DFT results

the Ru-Co-Cu compound Ru$_2$CoCu (space group Pmm2, #25) was studied in DFT (LDA), where its density of states within about 0.2 eV of the Fermi level equals 1.200 states/eV per atom, its mean Fermi velocity equals 2.527 10⁵ m/s, its spin polarisation near the Fermi level equals -23.13 % and its largest spin moment on one atom equals 1.294 μB.
Within rev-vdW-DF2, Zr2Ti2NbN5 (space group C2/m) (-2% biaxial strain in the (001) plane) is found to have a density of states within about 0.2 eV of the Fermi level of 0.387 states/eV per atom, an energy relative to the unstrained cell of 14.69 meV/atom and a mean in-plane stress, positive in tension of -11.18 GPa.
Within DFT-PBEsol, NiAs-type chromium monotelluride ((0001) in-plane biaxial strain of +2%, no out-of-plane cell relaxation) (remark: not the ground state) is found to have a density of states within about 0.2 eV of the Fermi level of 1.214 states/eV per atom, a mean Fermi velocity of 3.028 10⁵ m/s and a largest spin moment on one atom of 3.733 μB. Experiment gives unstrained CrTe (NiAs type, P63/mmc) an ordered moment of 2.45 μB (for Cr).
A nanosheet of MoNbS$_3$Se (ε$_{biax}$ = -0.5% in plane) was studied in AM05, where its density of states within about 0.2 eV of the Fermi level equals 0.592 states/eV per atom.
Within DFT-PBEsol, the La-Au compound LaAu (space group Cmcm, #63) (+1% equibiaxial strain in (001)) is found to have a density of states within about 0.2 eV of the Fermi level of 0.741 states/eV per atom, a mean Fermi velocity of 4.367 10⁵ m/s, an energy relative to the unstrained cell of 1.222 meV/atom and a mean in-plane stress, positive in tension of 0.715 GPa.
Within DFT-PBE, D022 Ga$_3$Ta (+1% equibiaxial strain in (001)) is found to have a density of states within about 0.2 eV of the Fermi level of 0.212 states/eV per atom, an energy relative to the unstrained cell of 4.070 meV/atom and a mean in-plane stress, positive in tension of 2.736 GPa.
Within rSCAN, the Mn-Fe compound Mn$_3$Fe$_5$ (space group Im$\bar{3}$m, #229) is found to have a density of states within about 0.2 eV of the Fermi level of 0.914 states/eV per atom, a spin polarisation near the Fermi level of 46.29 % and a largest spin moment on one atom of 2.309 μB.
Within rSCAN, the Au-In compound AuIn$_2$ (space group Fm$\bar{3}$m, #225) is found to have a density of states within about 0.2 eV of the Fermi level of 0.327 states/eV per atom and a mean Fermi velocity of 12.09 10⁵ m/s.
Within DFT-r2SCAN, AlB2-type holmium diboride (-1% equibiaxial strain in (0001)) (remark: doubtful) is found to have a density of states within about 0.2 eV of the Fermi level of 0.319 states/eV per atom and a spin polarisation near the Fermi level of -6.97 %.
Within DFT-PBEsol, CoPtOSe (space group R3m, #160) ((0001) in-plane biaxial strain of +1.6%, no out-of-plane cell relaxation) (remark: doubtful) is found to have a density of states within about 0.2 eV of the Fermi level of 0.420 states/eV per atom.
Co$_3$SeSn$_2$Te (space group R3m, #160) was studied in RPBE, where its density of states within about 0.2 eV of the Fermi level equals 0.597 states/eV per atom, its spin polarisation near the Fermi level equals 22.87 % and its largest spin moment on one atom equals 0.252 μB.
Within DFT (LDA), CuGe2ZrO5 (space group P3m1) is found to have a density of states within about 0.2 eV of the Fermi level of 0.240 states/eV per atom.
MoNbGe$_2$Si$_2$ (space group F222, #22) (-1.5% uniaxial strain parallel to [100]) was studied in DFT-PBE, where its density of states within about 0.2 eV of the Fermi level equals 0.465 states/eV per atom, its energy relative to the unstrained cell equals 3.239 meV/atom and its uniaxial stress, positive in tension equals -4.539 GPa.
Within LAK, Sr2FeTaO6 (space group P4/mmm) is found to have a density of states within about 0.2 eV of the Fermi level of 0.106 states/eV per atom, a spin polarisation near the Fermi level of -62.57 % and a largest spin moment on one atom of 4.147 μB.
Zr$_2$CSn MAX phase (space group P6$_3$/mmc, #194) (+1.5% equibiaxial strain in (0001)) was studied in DFT-PBEsol, where its density of states within about 0.2 eV of the Fermi level equals 0.380 states/eV per atom, its energy relative to the unstrained cell equals 5.766 meV/atom and its mean in-plane stress, positive in tension equals 3.669 GPa.
Within SCAN, rhombohedral antimony (space group R$\bar{3}$m, #166) (remark: doubtful: the k-mesh, or the interpolation on it, may be too coarse) is found to have a density of states within about 0.2 eV of the Fermi level of 0.080 states/eV per atom.